1. third transition state in the aqueous cleavage of the Si-Si bond of Si(OH)3-SiH3 (a cluster model of silicon) by F⁻, 6 further explicit waters, etchant at 1 mol/L, associative path; at this point: H transfer: B3LYP-D4/C-PCM Si–Si(leaving group) distance 4.155 Å, modulus of the imaginary frequency ω_i 912 cm^-1
2. amorphous SiO2 with 4.1 OH per 100 Å² of surface, dichlorodimethylsilane adsorbed, simulation cell cross-section 1.45 nm²: transition-state theory on HSE06-D3(BJ)//r²SCAN+rVV10 (remark: not checked against measurements; one patch of a glass that a learned potential made; the slab has a lower form) Arrhenius E_des for intact molecular desorption at 250 °C 0.82 eV, 150 °C rate constant for desorption as the intact molecule, as log10(k/s⁻¹) 6.5, 250 °C rate constant for desorption as the intact molecule, as log10(k/s⁻¹) 8.4, 350 °C rate constant for desorption as the intact molecule, as log10(k/s⁻¹) 9.6, 450 °C rate constant for desorption as the intact molecule, as log10(k/s⁻¹) 10.5
3. Cl dopant at the O site of amorphous In-Ga-O with cation ratio In:Ga = 3:1, O site originally coordinated by two Ga (1.84, 1.88 Å) and one In (2.18 Å), Fermi level at the CBM, referenced to ½Cl2 and ½O2: HISS (remark: a learned potential made the glass; not checked against measurements; one site in one model; the ion has left its site, so it's more like an interstitial near a neutral vacancy) E_form, charge state -1 3.74 eV
4. silicon (100) surface, initially bare with p(2×2) buckled dimers, with 1.7 × 10¹⁴ Br atoms/cm² adsorbed, 1.18 nm^2 surface supercell: RPBE//r²SCAN+rVV10 (remark: r2SCAN+rVV10 missed its lab check on level shifts) shift of the vacuum level from the unmodified surface, relative to the potential deep in the slab 0.20 eV
5. gaseous AlMe3(SMe2), name: (dimethyl sulfide)trimethylaluminium: PBE0-D3(BJ)//ωB97X-D3(BJ) (remark: not checked against measurements) vertical ionization potential 8.68 eV, adiabatic ionisation energy 7.79 eV, adiabatic EA with the anion optimized to a complex of weakly interacting fragments 0.26 eV, vertical electron detachment energy of the weakly bound anionic fragment complex 3.39 eV
6. gas-phase ligand exchange Hf(N(CH3)2)4 + AlH3 → HfH(N(CH3)2)3 + AlH2(N(CH3)2): PBE0-D3(BJ)//ωB97X-D3(BJ) (remark: not checked against measurements) enthalpy change from reactants to products at 298 K -3.6 kJ mol⁻¹
7. gas-phase reaction Mo(PhEt)2 → Mo(PhEt) + PhEt, PhEt: ethylbenzene: ωB97M-V//PBE0-D3(BJ) (remark: not checked against measurements; unsure, as CCSD(T) disagrees) molar enthalpy of reaction at 298 K 341.3 kJ mol⁻¹
8. calcium-doped Hf0.5Zr0.5O2, monoclinic P21/c polymorph, 3.12% cation-site substitution, 1.56% of O sites vacant as compensation, on a (001) polar-phase template at +3% epitaxial strain, in its own energetically favored orientation, one Zr16Hf15CaO63 quasirandom configuration: r²SCAN+rVV10 Q_Bader(Ca), mean 1.57 e, Q_Bader(Hf), mean 2.72 e, Q_Bader(Zr), mean 2.68 e, Q_Bader(O), mean -1.35 e
9. CH3NC(CH3)NCH2O* + O* → CH3NC(CH3)NCHO* + OH* on Cu(111): RPBE//rev-vdW-DF2 transition-state energy relative to the separately adsorbed reactants 0.86 eV
10. Ir substituting for W in amorphous W2N, averaged over the different sites: PBEsol on r²SCAN geometries (remark: not checked against measurements; a learned potential made the glass; some hops differ from the host atom's; some hops end in hardly any well; sites were chosen for an easy hop of the host's atom) vacancy-hop activation energy relative to W self-diffusion (migration barrier difference minus binding energy) -0.01 eV
11. InGaZnO4 with an amorphous structure, O atom (neighbours Ga at 2.02 Å (which has 5 O), In at 2.06 Å (5 O), In at 2.12 Å (5 O), Zn at 2.40 Å (5 O); 2.55 Å from the defect) at an O vacancy holding two H (charge 0; as two H on metals; the missing O was bonded to 1 In, 1 Ga and 1 Zn; nearest metals Ga at 1.8 Å, Zn at 2.2 Å, In at 2.3 Å, Zn at 2.8 Å and Ga at 3.6 Å): r²SCAN ΔSCF (remark: not checked against measurements; a learned potential made the glass; includes a lasting rearrangement of the glass) O 1s core-level binding energy shift relative to the O average in the defect-free film -0.56 eV
12. amorphous In-Ga-Zn oxide (In:Ga:Zn = 5:1:6), O atom (bonded to 2 In and 2 Zn at 2.05 to 2.26 Å), defect-free, quenched sample 3: HSE06 on r²SCAN geometries (remark: such values missed their lab check; a learned potential made the glass) nuclear quadrupole coupling constant C_Q of ¹⁷O -3.73 MHz
13. HBr-modified α-Al2O3(0001) (7.3 molecules/nm² adsorbed on the bare surface), 1.37 nm^2 surface supercell: r²SCAN+rVV10 (remark: a rebuilt layer, which a real surface needn't reach) pre-modification mean Bader charge of surface Al that becomes bonded to 1 added Br 2.55 e, mean Bader charge of surface Al bonded to 1 added Br, after modification 2.54 e, average initial length of the Al–O back bonds left unbroken by the modification, for surface Al atoms that bond to 1 added Br 1.687 Å, average backbond length to O after the modification for surface Al bound to 1 of the added Br (intact backbonds only) 1.776 Å
14. amorphous HfO2 with 6.7 OH per nm², O atom (bonded to H and C; donating an H bond to O) of intact adsorbed EtCOOH, coverage 0.84 per nm²: r²SCAN+rVV10 (remark: one small patch, and a learned potential made the glass) O–H bond length 1.03 Å, O–C bond length 1.31 Å, hydrogen-bond distance from the donated H to the O acceptor 1.57 Å, height along the surface normal, measured from the adsorbate-free slab's topmost heavy atom -1.2 Å
15. the gas-phase dissociative electron attachment e⁻ + RuCl2(CO) → RuCl(CO)⁻ + Cl: ωB97M-V//ωB97X-D3(BJ) (remark: not checked against measurements) thermodynamic threshold (T = 0 K) 0.98 eV
16. the reaction Ni(Cp)* → Ni* + (Cp)* on Ni(111): rev-vdW-DF2 transition-state Ni–C bond length for the bond being broken 2.63 Å, magnitude of the imaginary frequency at the transition state in the rigid-slab approximation 70 cm^-1, net adsorbate charge at the transition state from Bader analysis -0.27 e, ΔE_ZPE‡ for the forward reaction -0.09 eV
17. the gas-phase ion-pair formation e⁻ + ZrOBr → ZrO⁺ + Br⁻ + e⁻: r²SCAN-D4//ωB97X-D3(BJ) (remark: not checked against measurements) thermodynamic threshold (T = 0 K) 7.78 eV
18. formation of OH⁻ and neutral OH by electron attachment to gas-phase H2O2, parent molecule: hydrogen peroxide: r²SCAN-D4//ωB97X-D3(BJ) (remark: not checked against measurements) thermodynamic threshold (T = 0 K) 0.32 eV
19. aqueous cleavage of the Si-O bond of Si(OSi(OH)3)F2-OSi(OH)3 (a cluster model of SiO2) by HF, explicit solvation by 3 further H2O, 1 mol dm⁻³ etchant, by an associative mechanism: r²SCAN-D4/SMD//B3LYP-D4 (remark: this method missed its lab check) Gibbs free energy of the reactant complex relative to the separated reactants at 25 °C 1.4 kJ mol⁻¹, G_rel of the Si–F bond-forming, H-transfer transition state TS1 (25 °C, zero at separated reactants) 28.2 kJ mol⁻¹, Gibbs free energy of the first intermediate (adduct) relative to the separated reactants at 25 °C 4.5 kJ mol⁻¹, ΔG(IM2) relative to isolated reactants (adduct, T = 25 °C) 17.5 kJ mol⁻¹, Gibbs energy ΔG of the Si–O bond-breaking transition state TS3 at 25 °C referenced to infinitely separated reactants 25.1 kJ mol⁻¹, G_rel of the product complex (25 °C, reference: infinitely separated reactants) 14.4 kJ mol⁻¹
20. gaseous HfF2(NH3)⁻, doublet, in loosely held pieces, anion of: amminedifluorohafnium: ωB97X-D3(BJ) smallest Hf–F separation 1.976 Å, Hf–N distance 4.198 Å
21. antipolar orthorhombic (Pbca) Hf0.5Zr0.5O2 with Ga on 6.25% of the cation sites and compensating vacancies on 1.56% of the O sites, clamped to the polar phase's (001) plane at -2% biaxial strain, in its own lowest orientation, one quasi-random Hf15Zr15Ga2O63 cell: r2SCAN meta-GGA (remark: not checked against measurements) total energy difference with respect to the Pca2_1 ferroelectric film -24.0 meV per formula unit
22. gas-phase reaction [LiEt]2 → 2 LiEt: PBE0-D3(BJ) Δ_dissH(298 K) 201.6 kJ mol⁻¹, reaction entropy at 298 K and 1 bar 163 J/(mol K)
23. thermal ALD of Ru on Ru(0001) from [RuCl2(CO)3]2, then O2, then NH3, doses: 10 Pa for 2 s then 100 Pa for 10 s then 100 Pa for 10 s, with 5 s purges: a mean-field microkinetic model on rev-vdW-DF2 (worse than guessing on published processes) (remark: this model missed its lab check; the model has no sink for the precursor's carbon, so any that stays limits growth; by-products leave only because the model's crowding weakens their binding; unlimited, CVD-like growth from an endless supply of gas, with solid RuO2 favoured) net per-cycle Ru growth at 400 °C 2.2 atoms/nm²
24. 4H-SiC(0001), with one H on each top Si atom, etch step (*C)3SiH + HCl(g) → (*C)2SiHCl + *CH (HCl breaking the Si-C back bond), 0.98 nm² cell: transition-state theory on RPBE//r²SCAN+rVV10 (remark: r2SCAN+rVV10 missed its lab check on barriers; on the hexagonally stacked one of this polytype's two terraces) decadic logarithm of the barrier-crossing frequency per vacant site in s⁻¹ from the gas at 1 Torr and 25 °C -47.9, decadic logarithm of the barrier-crossing frequency per vacant site in s⁻¹ from the gas at 1 Torr and 250 °C -26.2, decadic logarithm of the barrier-crossing frequency per vacant site in s⁻¹ from the gas at 1 Torr and 600 °C -14.5
25. dissociative electron capture by gaseous SnCl2(NH2)2 to give SnCl(NH2)2⁻ and atomic chlorine: CCSD(T)//ωB97X-D3(BJ) (remark: not checked against measurements) thermodynamic threshold (T = 0 K) 1.00 eV
26. zincblende GaN with 16.7% Nd cation substitution, stress-free, Ga40Nd8N48 SQS supercell, one configuration: r2SCAN meta-GGA (remark: not checked against measurements) unit-cell parameter a 4.655 Å
27. oxygen vacancy (V_O) close to the interface between amorphous SiO2 and amorphous InGaZnO4, a-InGaZnO4 side of interface 1, d = 6.4 Å: r2SCAN meta-GGA (remark: one site in one model; shallow levels aren't counted; a nearby site is lower; a lower state of another sort isn't counted; a lower structure may be missing) charge state stable throughout the band gap of amorphous InGaZnO4 2 e
28. Σ17(410)[001] STGB in bcc Mo: r2SCAN meta-GGA (remark: not checked against measurements) work of separation of the interface 4.69 J m-2
29. fcc/C40 interface with Cu(111) ∥ TaSi2(0001), bottom-up sequence, lattice matching 13:4 (surface cells), largest strain 2.4%, in-plane rotation of close-packed rows 14° per successive crystal: DFT (PBEsol) (remark: the same calculation in r2SCAN missed its lab check; an idealized interface) work of adhesion between lower Cu and upper TaSi2 3.08 J m-2
30. product complex of the gas-phase protolysis Mo(N(CH3)2)4 + CH3OH → Mo(N(CH3)2)3(CH3O) + HN(CH3)2, singlet spin state: r²SCAN-D4//ωB97X-D3(BJ) (remark: not checked against measurements) relative enthalpy at 298 K (vs. separated reactants) -50.7 kJ mol⁻¹
31. vapor-phase conversion of NbI5 and CH3 into NbI4 and CH3I by an abstraction mechanism: transition-state theory with Eckart tunneling on r²SCAN-D4//ωB97X-D3(BJ) (remark: not checked against measurements; overstated, as the saddle lies below the reactants) log10 of the high-pressure-limit rate constant (cm³ molecule⁻¹ s⁻¹) at 100 °C -11.3, log10 of the high-pressure-limit rate constant (cm³ molecule⁻¹ s⁻¹) at 200 °C -11.4, log10 of the high-pressure-limit rate constant (cm³ molecule⁻¹ s⁻¹) at 300 °C -11.5, log10 of the high-pressure-limit rate constant (cm³ molecule⁻¹ s⁻¹) at 400 °C -11.5
32. gaseous Hf(OH)2, name: dihydroxohafnium: B2GP-PLYP-D3(BJ)//ωB97X-D3(BJ) (remark: not checked against measurements) vertical ionization potential 6.93 eV, adiabatic ionisation energy 6.55 eV, electron affinity (adiabatic) 0.15 eV, VDE (anion) 0.32 eV